Calculated properties

Task: estimate the result of a mean-field microkinetic model on r2SCAN+rVV10//rev-vdW-DF2 (worse than guessing on published processes) for thermal ALD of Ni on Ni(111) using Ni(dmap)2 followed by O<sub>2</sub> and then NH<sub>3</sub> (doses: 10 Pa for 2 s then 100 Pa for 10 s then 100 Pa for 10 s, with 5 s purges, dmap: 1-dimethylamino-2-propoxide) (remark: this model missed its lab check; the model has no sink for the precursor's carbon, so any that stays limits growth; saturation is unsure, as dense layers rebuild the surface).
Answer: lower bound of the atomic layer deposition temperature window, scanned over 50–400 °C 225 °C

Q: What does a mean-field microkinetic model on r2SCAN+rVV10//rev-vdW-DF2 (worse than guessing on published processes) give for thermal atomic layer deposition of iridium on the Ir(100) surface from CpIr(η4-C4H6) followed by H<sub>2</sub>O (doses: 10 Pa for 2 s then 100 Pa for 10 s, with 5 s purges) (remark: this model missed its lab check; the model has no sink for the precursor's carbon, so any that stays limits growth)?
A: The lower bound of the atomic layer deposition temperature window, scanned over 50–400 °C is 275 °C.

Task: estimate the result of a mean-field microkinetic model on rev-vdW-DF2 (worse than guessing on published processes) for three-step thermal ALD of TiN with Ti(C<sub>6</sub>H<sub>6</sub>)<sub>2</sub>, NH<sub>3</sub> and H<sub>2</sub> pulses, in that order, on TiN(100) with mixed N–Ti termination (doses: 10 Pa for 2 s then 100 Pa for 10 s then 100 Pa for 10 s, with 5 s purges) (remark: this model missed its lab check; the model lacks some of a nitride's states, so a lack of growth may be false; growth from the precursor alone may be false; the model has no sink for the precursor's carbon, so any that stays limits growth; the precursor may go on decomposing, so the real window may end far lower; near this end, the lack of growth may be false, as a ligand can't leave in the model).
Answer: lower bound of the atomic layer deposition temperature window, scanned over 50–400 °C 300 °C

Task: estimate the result of a mean-field microkinetic model on r2SCAN+rVV10//rev-vdW-DF2 (worse than guessing on published processes) for Rh thermal ALD on Rh(211) with Rh(acac)(COD) as the precursor and HCOOH as the co-reactant (doses: 10 Pa for 2 s then 100 Pa for 10 s, with 5 s purges, acac: acetylacetonate, cod: 1,5-cyclooctadiene) (remark: this model missed its lab check; every site acts as a step edge in the model; the precursor already loosens a ligand as it lands; the model has no sink for the precursor's carbon, so any that stays limits growth; the slab's lower magnetic state isn't used).
Answer: lower bound of the atomic layer deposition temperature window, scanned over 50–400 °C 400 °C

Q: What does a mean-field microkinetic model on optB88-vdW//rev-vdW-DF2 (worse than guessing on published processes) give for thermal ALD of Ru films on a Ru(10-11) substrate by alternating pulses of Ru(η4-C4H6)(η6-C6H5Et) and O<sub>3</sub> (doses: 10 Pa for 2 s then 100 Pa for 10 s, with 5 s purges, PhEt: ethylbenzene) (remark: this model missed its lab check; the precursor already loosens a ligand as it lands; the model has no sink for the precursor's carbon, so any that stays limits growth; saturation is unsure, as dense layers rebuild the surface)?
A: The lower bound of the atomic layer deposition temperature window, scanned over 50–400 °C is 200 °C.

Task: estimate the result of a mean-field microkinetic model on RPBE//rev-vdW-DF2 (worse than guessing on published processes) for thermal ALD of CoSi2 on Co/Si-terminated CoSi2(110) from CoCl2, then Si2H6 (doses: 10 Pa for 2 s then 100 Pa for 10 s, with 5 s purges) (remark: this model missed its lab check; growth may be false or begin too cold, as the functionals may put it too far downhill; growth from the precursor alone may be false; some by-products' volatility is assumed; a dose's limit may be the assumed depth at some temperatures).
Answer: lower bound of the atomic layer deposition temperature window, scanned over 50–400 °C 50 °C and T<sub>max</sub> of the ALD window (temperature scan from 50 to 400 °C) 400 °C

Task: estimate the result of a mean-field microkinetic model on rev-vdW-DF2 (worse than guessing on published processes) for Co thermal ALD on Co(0001) with Co(CH<sub>2</sub>CHCH<sub>2</sub>)(CO)<sub>3</sub> as the precursor and HCOOH as the co-reactant (doses: 10 Pa for 2 s then 100 Pa for 10 s, with 5 s purges) (remark: this model missed its lab check; may miss an oxide, with no Hubbard U; the model has no sink for the precursor's carbon, so any that stays limits growth; saturation is unsure, as dense layers rebuild the surface; the precursor may go on decomposing, so the real window may end far lower; the film may be impure; near this end, the cycles swing, perhaps falsely, and their mean is taken).
Answer: lower bound of the atomic layer deposition temperature window, scanned over 50–400 °C 325 °C

Task: estimate the result of a mean-field microkinetic model on rev-vdW-DF2 (worse than guessing on published processes) for Pt thermal ALD on Pt(111) with PtF<sub>6</sub> as the precursor and H<sub>2</sub> as the co-reactant (doses: 10 Pa for 2 s then 100 Pa for 10 s, with 5 s purges) (remark: this model missed its lab check; the precursor may go on decomposing, so the real window may end far lower; the film may be impure; by-products leave only because the model's crowding weakens their binding; near this end, the outcome rests on a by-product's vapour pressure, which is very unsure).
Answer: lower bound of the atomic layer deposition temperature window, scanned over 50–400 °C 50 °C

Task: estimate the result of a mean-field microkinetic model on optB88-vdW//rev-vdW-DF2 (worse than guessing on published processes) for thermal ALD of MoSi<sub>2</sub> on Mo/Si-terminated tetragonal MoSi<sub>2</sub>(110) from MoOCl<sub>4</sub>, then SiH<sub>3</sub>CH<sub>3</sub> (doses: 10 Pa for 2 s then 100 Pa for 10 s, with 5 s purges) (remark: this model missed its lab check; some by-products' volatility is assumed; a dose's limit may be the assumed depth at some temperatures; near this end, the cycles swing, perhaps falsely, and their mean is taken).
Answer: lower bound of the atomic layer deposition temperature window, scanned over 50–400 °C 350 °C